{"compound": "InGaZnO₄ (amorphous, quench rate = 3 K/ps)", "system": "O atom (bonded to 2 In and 1 Ga at 1.83 to 2.15 Å), sample 7, generated by quenching, no defect introduced", "method": "r2SCAN", "remark": "such values missed their lab check; a learned potential made the glass", "electric quadrupole coupling constant C_Q of the O-17 nucleus [MHz]": 4.60, "EFG asymmetry parameter η": 0.25}
{"compound": "amorphous InGaZnO_x (In/Ga/Zn molar ratio 1/3/2)", "system": "O atom (bonded to 1 Ga and 2 Zn; 3.33 Å from the defect) at an O vacancy (charge +2; the missing O was bonded to 3 Ga; nearest metals Ga at 1.7 Å, Ga at 1.9 Å, Zn at 3.1 Å, Zn at 3.3 Å and Ga at 3.4 Å)", "method": "LAK on r2SCAN geometries", "remark": "such values missed their lab check; a learned potential made the glass; includes a lasting rearrangement of the glass", "electric quadrupole coupling constant C_Q of the O-17 nucleus [MHz]": 4.03}